crystal & case & functional & remark & result \\
\hline
amorphous SiO2 with 4.1 OH per nm² & etch step (*O)3Si(OH) + HF(g) → (*O)2SiF(OH) + *OH (HF breaking the Si-O back bond), at a site where one Si atom starts bonded to O at 1.60, O at 1.63, O at 1.64, O at 1.64 Å, 1.45 nm² cell & r2SCAN+rVV10 & one patch of a glass that a learned potential made; one site of one small amorphous model; the surface is metastable, as it has a lower form & Si-F distance at the transition state (a bond that the reaction forms) 2.01 Å; O-H distance at the transition state (a bond that the reaction forms) 1.07 Å; F-H distance at the transition state (a bond that the reaction breaks) 1.35 Å; Si-O distance at the transition state (a bond that the reaction breaks) 1.84 Å; lower bound on the transition state's imaginary frequency 394 cm-1 \\
mono-H-terminated Si(111), one H per top-layer Si & etch step (*Si)SiF3 + HF(g) → *SiH + SiF4(g) (HF breaking the last Si-Si back bond), lateral cell area of 1.15 nm² & r2SCAN+rVV10 & - & Si-F distance at the transition state (a bond that the reaction forms) 1.86 Å; Si-H distance at the transition state (a bond that the reaction forms) 1.80 Å; F-H distance at the transition state (a bond that the reaction breaks) 1.20 Å; Si-Si distance at the transition state (a bond that the reaction breaks) 2.58 Å; lower bound on the transition state's imaginary frequency 967 cm-1 \\